Calculated properties

Nb4GaGe (P4/mcc) / r2SCAN+SOC / density of states within about 0.4 eV of the Fermi level: 0.650 states/eV per atom
Cs2PdAuO4 (Amm2) / BLYP / computed band gap: 0.0 eV